DFT results

Tl2CuAuI6 (thallium copper gold iodide) (space group I4/mmm) was studied in TASK, where its average electron effective mass equals 0.30 mₑ. Within SOGGA, Gd2S2Te (space group P-3m1) (remark: doubtful) is found to have an average electron effective mass of 5.31 mₑ.